{"formula": "copper", "sg": "Fm-3m", "case": "decohesion at a (100) layer of iridium atoms substituting for copper, Γ_Ir = 3.92 nm⁻² (1 per 4 primitive 2D cells), cell charge q = 0, cleaved between atomic planes spaced by 1.79 Å", "xc": "PBEsol on rescaled r2SCAN geometries", "remark": "the same calculation in r2SCAN missed its lab check", "E_seg per Ir atom (bulk → relaxed cleavage surface, negative values weaken cohesion) [eV]": 0.64, "relative change in relaxed cleavage energy compared with the pristine crystal [%]": 11.1}